| crystal | symmetry | case | theory | remark | result |
|---|---|---|---|---|---|
| monoclinic La2AgP2O | #12 | (110) surface plane, 12.1 Å thick film | DFT-LDA | - | E_vac − E_CBM 2.77 eV |
| Ca6GeO8 | Fm-3m | - | GGA-PBEsol | - | calculated maximum gap around the Fermi energy 2.750 eV; calculated energy gap between occupied and unoccupied states 2.750 eV |
| monoclinic Hg2Zn3Se2S2Te | #6 | - | WC | doubtful: it includes the strain energy of another functional's geometry | ΔE_mix vs. R3m Hg2Zn3Se4Te and R3m Hg2Zn3S4Te 3.468 meV atom⁻¹ |
| orthorhombic NbTe5 | #63 | isolated sheet, number of layers: 1 | HSE06+D3(BJ) | doubtful | vacuum work function 4.16 eV |
| monoclinic MgCd2Zn2O5 | #8 | Cd_{Zn}^0 center, 30-site supercell, all Δμ = 0 relative to the elemental phases | GGA-PBEsol | - | formation enthalpy 1.05 eV |
| tetragonal Mg3CdZn2O6 | #115 | Y_{Mg} center (site 2 of 2), 1 out of 12 | HSE06 hybrid DFT | - | calculated maximum gap around the Fermi energy 2.269 eV; calculated energy gap between occupied and unoccupied states 0.000 eV |
| FePdNi4 | C2/m | (110) surface, 12.8 Å film | HSE06 hybrid DFT | - | vacuum work function 4.40 eV |
| TiWP2 | P-3m1 | neutral Ti-on-W antisite, 36-atom cell, from the pure elements | r2SCAN meta-GGA | - | formation enthalpy -1.64 eV |